LAK on r2SCAN geometries run on InGaZnO₄ (amorphous, low density, 5.53 g/cm³), O atom (bonded to 2 In, 1 Ga and 1 Zn at 1.84 to 2.45 Å), undefected host, quenched structure no. 5 (remark: such values missed their lab check; a learned potential made the glass) finished: ¹⁷O quadrupole coupling C_Q (eQV_zz/h) = 3.29 MHz
r2SCAN on r2SCAN+rVV10 geometries run on vacuum-separated Hf₀.₅Zr₀.₅O₂ (011) slab containing 3 cation planes and constructed from the antipolar orthorhombic structure (space group Pbca), indices defined for lattice constants 10.0, 5.2, 5.1 Å, hafnium and zirconium occupying alternate planes, nothing adsorbed (remark: not checked against measurements; the film left that phase as it relaxed, and what it became depends on the search) finished: surface excess energy per unit area relative to the parent crystal, averaged over both sides = 1.487 J m-2, energy above the bulk monoclinic (P21/c) polymorph = 1170.2 meV per cation, absolute electrostatic potential energy difference between the vacuum regions on either side of the slab = 0.64 eV